Simulation summary

Crystal  Space group  Theory  Remark  Energy of formation [eV per atom]
TaAgGa  P4/nmm, No. 129  r2SCAN  -  0.01
CaGa₂P₂O₇  R32, No. 155  SOGGA  doubtful: it includes the strain energy of another functional's geometry  -2.05
Zr₂Zn₃Ga  Pmm2, No. 25  SG4  -  -0.44
Ba₄O₃F  Pm3̄m, No. 221  PBEsol  -  -2.62
La₃NiAg₂  P4/mmm, No. 123  r2SCAN  -  -0.23
NaAsS₂  Pm, No. 6  PBEsol  -  -0.58
Hg₃ZnSe₂Te₂  R3m, No. 160  optPBE-vdW  -  -0.17
Zr₂CuP  Amm2, No. 38  r2SCAN+rVV10  -  -0.96
CoNi₂Si₃P₆  C2, No. 5  LDA  doubtful: it includes the strain energy of another functional's geometry  -0.29
LaCl2Br  R-3m  LDA  -  -2.44
LaAlSeS  Pm, No. 6  vdW-DF-C09  doubtful: it includes the strain energy of another functional's geometry  -1.53
MgCdF₄  I4₁md, No. 109  PBEsol  -  -2.81
Li₂In  I4/mmm, No. 139  r2SCAN  -  -0.32
Ba3MoO6  C2/m  r2SCAN  -  -2.84
Lu₂PdAg  P4/mmm, No. 123  PBEsol  -  -0.62
Mg₂Bi₂AsP  C2, No. 5  r2SCAN  -  -0.25